CH3|Ge1Si1|H at −0.48% strain with 20×10¹² electrons per cm² was studied in our DFT code (LDA, charged gate), where its gate bias voltage equals 3.14 V and its capacitance equivalent thickness equals 1.61 nm.
Within our DFT code (LDA, rigid bands), NC|Si2Ge2|H at −1% strain with 15×10¹² electrons per cm² is found to have a gate bias voltage of -2.08 V and a capacitance equivalent thickness of 1.77 nm.
CN|Si4|F at +2% strain with 20×10¹² electrons per cm² was studied in VASP (PBE, rigid bands), where its gate bias voltage equals -1.77 V and its capacitance equivalent thickness equals 1.82 nm.